At the LDA level, a two-dimensional structure of aluminum nitride (AlN) shows a conduction band minimum below the vacuum level of 1.99 eV.